Calculated properties

Ge monomer on Pd(111) by GGA-PBEsol → minimum adatom–Pd distance in the ground-state adsorption geometry 2.37 angstrom, adatom z coordinate at its ground-state site, with the clean surface's topmost atom at z = 0 1.75 angstrom, net Bader charge at the lowest-energy adsorption site 0.56 e, adatom spin moment magnitude (Hirshfeld) at the preferred adsorption site 0.00 μ_B, energy of the hcp hollow relative to the fcc hollow -0.048 eV
hydroxylated anatase TiO2(001) surface (4.7 terminal OH/nm²), surface Ti atom (bonded to 6 O; 1.5 Å below the adsorbate-free surface's top heavy atom) beside intact adsorbed MoF6, at a coverage of 0.78/nm² by HSE06 ΔSCF on r²SCAN+rVV10 geometries (remark: its lab check passed, but had no case like this; the real surface's full reconstruction is left out; at best metastable, as a reacted form is lower; less sure for a transition metal in a compound) → Ti 2p3/2 BE shift from the substrate signal -0.09 eV
gaseous Al(OH)2, name: dihydroxoaluminium by G0W0@ωB97X-D3(BJ)//ωB97X-D3(BJ) (remark: not checked against measurements) → EB of occupied level 7 (numbered from the HOMO, degenerate levels grouped) 16.6 eV, EB of occupied level 8 (numbered from the HOMO, degenerate levels grouped) 17.9 eV, EB of occupied level 9 (numbered from the HOMO, degenerate levels grouped) 30.6 eV
adsorbed Rh(C2H4)2(acac) on rhodium (211) carrying 5.6 CH3/nm², 1.78 nm² cell, acac: acetylacetonate by r²SCAN+rVV10//rev-vdW-DF2 (remark: the same calculation in rev-vdW-DF2 missed its lab check on clean surfaces; the slab's lower magnetic state isn't used; it binds differently on the clean surface) → adsorption energy penalty vs. the clean surface (positive = weaker binding) 1.81 eV
amorphous In-Zn-O with In:Zn = 1:5, 12 non-hydroxyl O atoms (those within 4 Å of the defect) at interstitial H (charge -1; as a hydroxyl; nearest metals Zn at 2.5 Å, Zn at 2.5 Å, Zn at 2.5 Å, Zn at 2.6 Å and Zn at 3.1 Å) by r²SCAN (remark: not checked against measurements; a learned potential made the glass; it may ionize in a larger cell; metals trap two of the electrons, and in HSE06 such forms are almost never as stable as charge +1; without the cell's charged background, about 0.2 eV higher per unit of positive charge) → average O 1s XPS binding-energy shift (initial-state approximation, referenced to the same atoms without the defect) 0.01 eV
OH-terminated α-cristobalite SiO2(101) with 4.9 OH nm⁻² as single silanols, reaction Mg-O-H* + Sn(NMe2)4 → Mg-O-Sn(NMe2)3* + HNMe2 (next cycle's ligand exchange; following O-H* + MgCp2 → O-Mg(C5H5)* + CpH and then O-Mg(C5H5)* + H2O → O-Mg(OH)* + CpH; the grafted Mg is bonded to two O and one OH of the surface), 1.63 nm² supercell by r²SCAN+rVV10 (remark: the reference surface relaxed to a lower form; the starting fragment isn't quite the equation's) → ZPE(TS) − ZPE(adsorbed reactants) 0.05 eV, ZPE contribution to the barrier height measured from the separated reactants 0.08 eV, ZPE(separated products) − ZPE(separated reactants) -0.01 eV
all-amorphous HfO2-on-In2O3 stack, O atom (bonded to 3 Hf at 2.15 to 2.60 Å and 1 In at 2.18 Å; 2.3 Å from the defect's centre; 0.4 Å into the amorphous HfO2 from the interface) at an O vacancy (charge +2; at the interface) in a stack by HSE (remark: one small model of the interface; includes a wider rearrangement of the stack) → q_IAO(O) in the ground state -0.82 e
parallel bilayer of GaSe with its upper layer shifted 5/12 of the cell's long diagonal from AbbA AbbA stacking, at +4% biaxial strain, sites lettered from the bottom, anions in capitals, AbbA BccB is at 1/3 by r²SCAN+rVV10 (remark: not checked against measurements) → energy referenced to the AbbA BccB configuration 10.05 meV per unit cell, interlayer distance between facing atomic planes 3.295 angstrom, electrostatic potential step Δφ across the slab (vacuum above minus below) -5.8 mV
wurtzite aluminium nitride [P6_3mc], Mg–Be complex (Mg_Al–Be_Al), charge -1, spin 1/2, about Cs symmetry, nucleus: Be with 4 N at 1.79 to 1.85 Å, part of the defect, 1.83 Å from the atom with the most spin by HSE → ⁹Be hyperfine eigenvalue with the smallest magnitude 2.76 MHz, intermediate-magnitude principal ⁹Be hyperfine value 4.98 MHz, ⁹Be hyperfine tensor principal value of greatest absolute size 5.91 MHz
diamond cubic elemental silicon [Fd-3m], Li–Pt complex (Li_i–Pt_Si), total spin moment of 1 μB in the 0 charge state and 2 μB in the -1 charge state by r²SCAN (remark: the spin is unsure; such values missed their lab check) → energy released on relaxing charge state 0 from the equilibrium geometry of charge state -1 to its own 0.08 eV, Huang–Rhys factor in charge state 0, starting from the geometry of charge state -1 4.1, ħΩ (charge 0, 0/-1 configuration coordinate) 19 meV, energy released on relaxing charge state -1 from the equilibrium geometry of charge state 0 to its own 0.09 eV, Huang–Rhys factor in charge state -1, starting from the geometry of charge state 0 4.9, ħΩ (charge -1, 0/-1 configuration coordinate) 18 meV
zinc-blende indium monoantimonide, Ba substitutional on In, using elemental reference phases for the atomic chemical potentials by r²SCAN+rVV10 with HSE06 band edges (remark: an unsure finite-size correction; not converged with the cell's size; not checked against measurements) → defect formation energy E^f for a mid-gap Fermi level 0.13 eV, defect charge state q (EF at midgap) 1 e
polar orthorhombic (Pca21) ZrO2 with La on 6.25% of the cation sites and compensating vacancies on 1.56% of the O sites, (111) film with εxx = εyy = +2% in the film plane, one Zr30La2O63 SQS supercell, all polar units switched together via the tetragonal phase by HSE06 on r²SCAN+rVV10 geometries (remark: not checked against measurements; the tetragonal structure is distorted) → polarisation switching barrier 29.9 meV per formula unit
the reaction Hf(NH2)Cp2Cl* + H* → Hf(NH2)Cp2* + HCl* on Hf/N-terminated HfN(100) by RPBE//rev-vdW-DF2 (remark: the path may rise further; the barrier may be far too high, as the path may not begin at the reactant's lowest pose; only an estimate, as no saddle converged; a reactant or product has no intact minimum) → energy barrier measured from the isolated adsorbed reactants 2.85 eV
Ir(CH2CHCH2)(CO)3/HCOOH thermal ALD process for Ir on Ir(100), doses: 10 Pa for 2 s then 100 Pa for 10 s, with 5 s purges by a mean-field microkinetic model on r²SCAN+rVV10//rev-vdW-DF2 (worse than guessing on published processes) (remark: this model missed its lab check; the precursor already loosens a ligand as it lands; the model has no sink for the precursor's carbon, so any that stays limits growth; unlimited, CVD-like growth from an endless supply of gas, with solid C favoured) → net areal density of Ir atoms added per cycle at 300 °C 0.76 atoms/nm², net areal density of Ir atoms added per cycle at 400 °C 42 atoms/nm²
hexagonal lanthanum sesquioxide [P-3m1], Y–Si complex (Y_La–Si_La), charge +1, C1 but nearly Cs symmetry, local vibrational mode: the 2nd highest of 4 by r²SCAN (remark: its lab check passed, but had no case like this) → harmonic frequency 839 cm-1, harmonic LVM frequency ω with ³⁰Si instead of ²⁸Si as the defect Si atom 826 cm-1
Ge4SeS3 [P-1], La on Ge's site, an ordered alloy, on the 2i site with 3 S neighbours at a mean 2.44 Å by DD-RSH-CAM (remark: a further charge may be stable; this method missed its lab check) → most positive thermodynamically stable charge state 1 e, lowest stable charge state 0.00 e
MoO2I2/N2H4 thermal ALD process for Mo on Mo(111), doses: 10 Pa for 2 s then 100 Pa for 10 s, with 5 s purges by a mean-field microkinetic model on optB88-vdW//rev-vdW-DF2 (worse than guessing on published processes) (remark: this model missed its lab check; a real surface may go on oxidising; saturation is unsure, as dense layers rebuild the surface; no growth of Mo, with solid MoO2 favoured; that may be false, as this functional puts deposition too far uphill) → net areal density of Mo atoms added per cycle at 200 °C 0.00 atoms/nm²
amorphous In-Ga-Zn oxide (In:Ga:Zn = 2:1:3), In atom (bonded to 6 O; 2.41 Å from the defect) at an O vacancy (charge +2; the missing O was bonded to 3 In and 1 Zn; nearest metals In at 2.1 Å, In at 2.4 Å, In at 2.7 Å, Zn at 2.8 Å and Zn at 3.4 Å) by r²SCAN (remark: not checked against measurements; a learned potential made the glass; includes a lasting rearrangement of the glass; without the cell's charged background, about 0.2 eV higher per unit of positive charge; with the core hole its sign may differ) → In 1s binding energy shift without final-state effects, relative to the In average in the defect-free film 0.41 eV, ΔEB(In 1s, initial state) with respect to the same site in the defect-free cell 0.25 eV
single interstitial Nb atom in a-Ru80P20, relaxed from the largest voids, site-averaged by r²SCAN (remark: a learned potential made the glass) → Bader effective charge of Nb at its stable site, positive for electron loss 1.37 e, volume of the Bader basin of Nb at its resting site 12.2 Å3, magnetic moment of Nb at its equilibrium site 0 μ_B, nearest-neighbour distance from Nb at its equilibrium position 2.54 angstrom
ZnSnO3 in the amorphous state, reaction Zn-O + H2 → Zn-H + H-O of one molecule with one Zn-O bond, one representative 2.06 Å Zn–O bond, attacked Zn bonded to 5 O, leaving O bonded to 2 Sn and 2 Zn at 104°, 109° and 110° to the bond, product state by r²SCAN+rVV10 (remark: a learned potential made the glass; reducing the cations instead may be far more favourable; the attacked bond doesn't fully break) → leaving-group distance d(Zn–O_lg) at the attacked Zn 2.16 angstrom, separation between the Zn under attack and the incoming molecule's attacking H 1.73 angstrom, H···H distance (attacking atom of the molecule to transferred atom) 3.51 angstrom, O(leaving)–H(transferred) distance 0.98 angstrom
ruthenium monosilicide [Pm-3m], diffusion of interstitial Cd by PBEsol on r²SCAN geometries (remark: not checked against measurements; sensitive to the numerical settings) → activation energy for migration in three dimensions 2.69 eV, solution energy at the highest saddle point, relative to bulk Cd 10.78 eV
amorphous 3:2:1 indium-gallium-zinc oxide, O atom (of a hydroxyl; neighbours Ga at 1.90 Å (which has 5 O), Zn at 1.95 Å (4 O), In at 2.65 Å (6 O); H at 1.002 Å; 1.0 Å from the defect) at interstitial H (charge -1; as a hydroxyl; nearest metals Ga at 2.4 Å, Ga at 2.5 Å, Zn at 2.5 Å, In at 2.7 Å and In at 2.7 Å) by r²SCAN ΔSCF (remark: a learned potential made the glass; it may ionize in a larger cell; metals trap two of the electrons, and in HSE06 such forms are almost never as stable as charge +1; without the cell's charged background, about 0.2 eV higher per unit of positive charge) → O 1s BE shift vs. mean O BE of the defect-free film 0.46 eV
α-tin(II) oxide [P4/nmm], Ce substitutional on Sn by r²SCAN+rVV10 → Bader charge of the Ce atom in charge state +1 1.99 e
reaction Ti(N(CH3)2)3Cp(g) + [AlI3]2(g) + 3 H2(g) → TiAl(s) + AlCp(g) + 3/2 HN(CH3)2(g) + 3/2 CH3NCH2(g) + 6 HI(g) by CCSD(T) with measured sublimation enthalpies and rev-vdW-DF2's formation energy of the solid → heat of reaction at 298 K (ΔH) 10.69 eV